HSE06 predicts that a Si_{P} center (site 3 of 3) in Al3NP2 in No. 115 (1 of 16 replaced) has a computed gap between filled and empty levels of 0.000 eV and a largest spin moment on one atom of 0.219 μB.

PBEsol predicts that a Ti_{Y} center (site 1 of 2) in yttrium scandium nitride (Y3Sc4N7) in No. 166 (1 of 9 replaced) (remark: doubtful: it relaxed to a cell whose proportions differ from the given one's by over 8%) has a computed gap between filled and empty levels of 0.000 eV.

HSE06 gives a Si_{P} center (site 2 of 2) in Al3AsNP in No. 1 (1 of 8 replaced) a computed gap between filled and empty levels of 0.000 eV.

evGW@r²SCAN gives a Nb_{Ge} center in GeS2 in No. 122 (1 of 10 replaced) a computed gap between filled and empty levels of 1.930 eV.

HSE06 gives Ge substituting for P (site 2 of 2) in La4P3Sb in Pmmm (1 in 12) a computed gap between filled and empty levels of 0.000 eV.

rSCAN predicts that a C_{As} center in As2GeTe4 in No. 166 (1 of 8 replaced) has a computed gap between filled and empty levels of 0.000 eV.

rev-vdW-DF2 predicts that a neutral In interstitial in In5As4Sb in Cm (30-atom cell) has a computed gap between filled and empty levels of 0.000 eV.

HSE06 gives a P_{Si} center (site 10 of 10) in CSi10Sn in No. 6 (1 of 40 replaced) a computed gap between filled and empty levels of 0.000 eV.